DFT results

| Formula | Space group | Case | Method | Remark | Result |
|---|---|---|---|---|---|
| α-quartz silicon dioxide | - | vacancy–carbon complex (Va(O)–C(Si)), charge -1, spin 1/2, about C1 symmetry, nucleus: O with 2 Si at 1.62 to 1.65 Å, 3.08 Å from the atom with the most spin | r2SCAN on HSE06 geometries | in a test radical the isotropic part was over 25% off the all-electron value | isotropic ¹⁷O hyperfine coupling a -9.12 MHz; axial ¹⁷O hyperfine coupling b (A∥ = a + 2b) -1.09 MHz |
| monoclinic HfO2 | P21/c | interstitial H next to interstitial H, charge +1, spin 1/2, about C1 symmetry, nucleus: O with 4 Hf at 2.12 to 2.28 Å, 2.13 Å from the atom with the most spin | r2SCAN on HSE06 geometries | this charge is never the stable one; in a test radical the isotropic part was over 25% off the all-electron value | isotropic ¹⁷O hyperfine coupling a -6.98 MHz; axial ¹⁷O hyperfine coupling b (A∥ = a + 2b) -6.61 MHz |
| sapphire (aluminium oxide) | - | vacancy–nitrogen complex (Va(Al)–N(O)), charge -1, spin 1/2, about C1 symmetry, nucleus: O with 1 N at 1.42 Å and 2 Al at 1.92 to 2.00 Å, 1.42 Å from the atom with the most spin | DD-PBE0 on HSE06 geometries | - | isotropic ¹⁷O hyperfine coupling a -11.5 MHz; axial ¹⁷O hyperfine coupling b (A∥ = a + 2b) -16.9 MHz; quadrupole coupling eQVzz/h of ¹⁷O -12.7 MHz; net spin on the atom (in its Voronoi cell) 0.076 electrons |